Simulation summary

1. Ti3SiC2 (space group P63/mmc): isotropic Eliashberg theory in r2SCAN Tc obtained from the isotropic Eliashberg equations with the r²SCAN functional 0.4 K